DFT results

We ran DFT (LDA) on the polar Pca2₁ phase of Hf0.5Zr0.5O2 with 6.25 cat.% Ge (fully relaxed Hf15Zr15Ge2O64 supercell, one special quasi-random structure) (remark: not checked against measurements; uncertain, as one strain is very soft) and found that its Hill bulk modulus is 215 GPa and its Hill shear modulus is 104 GPa.

We ran DFT-HSE06 on an As dangling bond with mixed Al/Ga/In back bonds (one of each) near the As-terminated In0.5Ga0.5As(001)/Al2O3 interface (interface 1 (Al2O3 on the upper As-terminated In0.5Ga0.5As(001) face), 1.1 Å into the In0.5Ga0.5As) (remark: one site in one model; shallow levels aren't counted) and found that its stable charge across the gap of In0.5Ga0.5As is 1 e.